Calculated properties

CoIr3 in I4/mmm, (001) surface, ending in 2 Ir over CoIr by r2SCAN => work function Φ 5.44 eV
ordered Hf0.2Zr0.8C (101) in I4/mmm, terminated by half a plane of Zr over C, Zr, C, Zr, C and Hf by r2SCAN => work function Φ 3.23 eV
Ag2HgGeS4 (112) in I-42m, terminated by S over Ag2HgGe, from the bulk band edges by r2SCAN => E_vac − E_VBM 6.76 eV
Ba2La2ZnW2O12 (10-17) in R-3, terminated by O over O, O and O by r2SCAN => surface relaxation Δz of the outer O atoms (relative to the slab center, outward positive) 0.15 Å
Sn3(PO4)F3 in R3, neutral Vac_F center, F-rich by r2SCAN => E_f 4.88 eV
Ba2ZnTeO6 in Fm-3m, (100) surface, ending in ZnTeO4 over O, from the bulk band edges by r2SCAN => E_vac − E_CBM 5.22 eV
BaSc4Si5O17 in P21/m, (001) surface, ending in 2 O over Ba (out of BaO2), 2 O, 2 Si, Sc2O2, 2 O, 2 O (out of BaO2) and Si, from the bulk band edges by r2SCAN => E_vac − E_VBM 7.42 eV
monoclinic zinc metasilicate pyroxene, O_i center by r²SCAN with HSE06 band edges => number of unpaired spins in charge state +1 1, number of unpaired spins in charge state 0 0.00, number of unpaired spins in charge state -1 1, number of unpaired spins in charge state -2 0.00
ScVPt2Sn2 (001) in Pmn21, terminated by Pt over ScVSn2 by r2SCAN => averaged surface energy E_surf 1.65 J/m², half the trace of the mean surface stress tensor (tensile positive) 0.9 N/m
disilicon dinitride oxide in Cmc21, B_Si-F_O by HSE06 (remark: B_Si–F_O(-2) is lower with its parts further apart; the host may rearrange around B_Si–F_O(-2)) => trap level E_t − E_v (0/-2) 6.02 eV, trap depth E_c − E_t (0/-2) 0.59 eV
tetragonal copper(I) sulfide, H_i center by HSE06 => trap level E_t − E_v (+1/0) 0.40 eV, trap depth E_c − E_t (+1/0) 1.33 eV, trap level E_t − E_v (0/-1) 1.11 eV, trap depth E_c − E_t (0/-1) 0.63 eV
AlZrSbO6 (111) in P42nm, terminated by O over Sb and, on the other side, terminated by AlO2 over O and Zr by r2SCAN => averaged surface energy E_surf 1.69 J/m², half the trace of the mean surface stress tensor (tensile positive) 1.6 N/m